Calculated properties

| formula | system | method | remark | result |
|---|---|---|---|---|
| gaseous BPhCl2 | name: dichloro(phenyl)borane | binary-encounter-Bethe (BEB) theory on G0W0 levels//ωB97X-D3(BJ) | not checked against measurements | electron energy at the peak of the ionisation cross section 71 eV |
| α-cristobalite SiO2(101) with 4.9 single silanols per nm² | reaction O-AlMe2* + H2O2 → O-AlMe(OOH)* + CH4 (co-reactant's ligand exchange; following O-H* + AlMe3 → O-AlMe2* + CH4; the grafted Al is bonded to one O and one OH of the surface), 1.63 nm² cell | RPBE//r²SCAN+rVV10 | not checked against measurements; includes a rearrangement after desorption | E_des of the gas-phase product -0.47 eV |
| SnS-type Si2SeTe monolayer, SiSe side up and SiTe side down | after relaxation of an initially polar structure | LDA | not checked against measurements; another form is lower than the polar one | armchair lattice parameter a_ac 4.077 Å; unit-cell length along the zig-zag direction 3.919 Å |
| bare (110)-oriented tungsten surface | surface W atom (bonded to 10 W, and to O of the adsorbate; 0.2 Å above the adsorbate-free surface's top heavy atom) beside reacted WOCl4 (split into ClOW (on W) and 3 × Cl (on W)), adsorbate coverage of 0.88 per nm² | PBEsol ΔSCF on r²SCAN+rVV10 geometries | its lab check passed, but had no case like this; other products may be lower | BE(W 4f7/2) relative to the Fermi edge with single-line experimental calibration 31.69 eV; W 4f7/2 core-level shift with respect to the substrate line 0.30 eV |